Formula & Case & Theory & Remark & Result \\
\hline
Si(111) with one F on each top Si atom & etch step (*Si)3Si• + C2F6(g) → (*Si)3SiF + CF3(CF2)(g) (the dangling bond taking F from C2F6), 1.15 nm^2 surface supercell & HSE06-D3(BJ)//r²SCAN+rVV10 with a ωB97M-V cluster correction & not checked against measurements & initial-state adsorption energy E_ads (negative values indicate binding) -0.20 eV; overall reaction energy, separated reactants to separated products -0.32 eV; reaction energy from the separated reactants to the adsorbed products, before desorption -0.47 eV; desorption energy of the volatile product 0.14 eV \\
trimethylsilylated α-cristobalite SiO2(101) with 2.4 OSiMe3 and 2.4 OH per nm² & etch step (*O)Si(CH3)3 + H2O(g) → (*O)Si(CH3)2(OH) + CH4(g) (H2O replacing CH3), 1.63 nm^2 surface supercell & RPBE//r²SCAN+rVV10 & not checked against measurements & initial-state adsorption energy E_ads (negative values indicate binding) -0.17 eV; overall reaction energy, separated reactants to separated products -1.53 eV; reaction energy from the separated reactants to the adsorbed products, before desorption -1.03 eV \\